Q: What does GGA-PBEsol give for SnSi₂Ge₃ [Cc, monoclinic]?
A: The volume is 23 A^3/atom.

Task: estimate the LDA result for half-Heusler LiMgP [F4̄3m, cubic].
Answer: volume 17 A^3/atom

Task: estimate the PBE+U result for NaLuMn₆O₈ [R3, rhombohedral].
Answer: volume 12 A^3/atom

Q: What does PET-OMat-S (machine-learned potential) give for ZrSiCSn [Pmm2, orthorhombic]?
A: The volume is 19 A^3/atom.